DFT results

Crystal & Space group & System & Functional & Remark & Result \\
\hline
Nb$_2$Ni$_3$Co & No. 166 & - & r²SCAN & - & atomic volume 12.6 Å^3/atom \\
Ti$_2$MnRu & No. 225 & - & PET-OMat-S (machine-learned potential) & - & formation enthalpy -0.51 eV per atom \\
Pt$_4$P$_3$N$_5$ & No. 146 & - & MS-PBEl & - & formation enthalpy 0.10 eV per atom \\
La2InSn3Al4 & Amm2 & - & LDA & - & atomic volume 23.5 Å^3/atom \\
In$_4$PBiSb$_2$ & No. 160 & - & PET-OMAD-S (machine-learned potential) & - & formation enthalpy -0.03 eV per atom \\
Ag$_3$Al & No. 221 & - & LDA (VWN) & - & theoretical bandgap energy 0.00 eV \\
ordered AgGaS$_{1.5}$Te$_{0.5}$ & No. 5 & -1.5% biaxial strain in the (010) plane & MS2 & - & theoretical minimum vertical band gap 1.146 eV \\
Gd$_6$As$_2$PSb$_3$ & No. 12 & - & MACE-MPA-0 (machine-learned potential) & - & formation enthalpy -1.34 eV per atom \\
Sr$_2$Rh & No. 225 & - & HSE & - & density of states within about 0.2 eV of the Fermi energy 0.819 states/eV per atom; average band velocity magnitude at E$_F$ 4.016 10⁵ m/s \\
ScHBr2 & P63/mmc & - & MACE-MPA-0 (machine-learned potential) & doubtful: it includes the strain energy of another functional's geometry & formation enthalpy -1.46 eV per atom \\
TaWMo$_2$As$_4$ & No. 38 & - & LDA & - & formation enthalpy -0.30 eV per atom \\
PtAl4Si & R-3m & - & GGA-PBEsol & - & basal-plane ρλ 9.972 10⁻¹⁶ Ω m²; ρλ product along [001] 24.19 10⁻¹⁶ Ω m²; ν$_H$ 0.322; v$_L$ (polycrystal) 5.577 km s⁻¹; transverse wave speed c$_T$ in a polycrystalline solid 2.859 km s⁻¹; θ$_D$ from elastic constants 367.6 K \\
CdZnTe2 & Pmm2 & +2% biaxial strain in the (001) plane, other dimensions held & LDA & - & theoretical minimum vertical band gap 0.774 eV \\
RbLiMgSe2 & I-4m2 & - & r²SCAN & - & atomic volume 26.2 Å^3/atom \\
beta-PtO2 & Pnnm & -3% uniaxial strain along [001] & HSE & - & lowest zone-center optical phonon frequency (negative if imaginary) 186.7 cm^-1 \\
SrPtGe$_3$ & No. 107 & +3.6% uniaxial strain along [001] & HSE & - & atomic volume 20.8 Å^3/atom \\
Ta$_2$NbRu$_6$Pt$_3$ & No. 12 & at 2 GPa & WC & - & density of states within about 0.4 eV of the Fermi energy 0.736 states/eV per atom \\
K$_2$CaCdSb$_2$ & No. 115 & - & HSE & - & lowest zone-center optical phonon frequency (negative if imaginary) 72.39 cm^-1 \\
SrPd$_2$Sb & No. 166 & - & WC & - & density of states within about 0.2 eV of the Fermi energy 0.459 states/eV per atom; average band velocity magnitude at E$_F$ 5.874 10⁵ m/s \\
MnInSi & No. 47 & - & HSE & - & net magnetization 0.00 μ_B/atom \\
BeLiAgGeS4 & I-4 & - & PET-MAD-S 1.6 (machine-learned potential) & - & atomic volume 19.0 Å^3/atom \\
ZnNbF$_6$ & No. 149 & +1.6% biaxial strain in the (0001) plane & r²SCAN & without LO-TO splitting & top zone-centre optical mode 613 cm^-1 \\
SrAg4In & F-43m & - & PET-OMat-S (machine-learned potential) & without LO-TO splitting & top zone-centre optical mode 189 cm^-1 \\
Pt$_4$Pd$_3$In & No. 139 & - & AM05 & - & theoretical bandgap energy 0.00 eV \\
ScV$_3$O$_4$Br$_4$ & No. 42 & - & r2SCAN+D3(BJ)-ATM & - & atomic volume 18.6 Å^3/atom \\
SrCa5Ga4As8 & C2 & - & GGA-PBEsol & - & effective mass of electrons 0.31 m₀ \\
D022 NbAl$_3$ & No. 139 & -1.5% uniaxial strain along [100], other dimensions held & revTPSS & - & density of states within about 0.2 eV of the Fermi energy 0.157 states/eV per atom; average band velocity magnitude at E$_F$ 2.965 10⁵ m/s; E$_{strained}$ − E$_{unstrained}$ 3.034 meV/atom; uniaxial stress σ (positive in tension) -4.034 GPa \\
ordered WSe$_{1.25}$Te$_{0.75}$ & No. 156 & - & optB86b-vdW & - & atomic volume 22.3 Å^3/atom \\
MgCd2WO6 & R3 & +3% shear strain between [0001] and [11-20] & r²SCAN & - & lowest zone-center optical phonon frequency (negative if imaginary) 42.74 cm^-1; mean clamped-ion dielectric constant 4.904; static refractive index n(0) averaged over directions 2.214 \\
Ir$_4$NiSi$_2$ & No. 166 & +1.5% biaxial strain in the (0001) plane & r²SCAN & - & length of lattice vector a 4.115 Å; lattice parameter c 19.74 Å; calculated density 15.21 g/cm3; mean nearest-neighbour distance 2.440 Å; smallest first-neighbour distance of nickel 2.467 Å; longest Ni bond length in the first coordination shell 2.509 Å \\
LaNiCu$_2$ & No. 160 & - & GGA-PBEsol & - & density of states within about 0.2 eV of the Fermi energy 0.554 states/eV per atom; average band velocity magnitude at E$_F$ 3.546 10⁵ m/s; G$_{VRH}$ 31.20 GPa; VRH Young's modulus 84.04 GPa; elastic constant C$_{11}$ 161.0 GPa; elastic constant C$_{12}$ 73.18 GPa \\
La2RuAgC & P4/mmm & - & SevenNet-0 (machine-learned potential) & - & bulk modulus B 82 GPa \\